Compound; Symmetry; Case; Functional; Relative weight of four-phonon processes in the scattering of heat-conducting phonons at 150 K (r2SCAN+U Boltzmann transport) [%]; Phonon mean free path at 50% cumulative lattice thermal conductivity at 150 K (BTE, r2SCAN+U) [nm]
copper molybdate; P21/c; temperature: 150; r2SCAN+U; 23.0; 14.3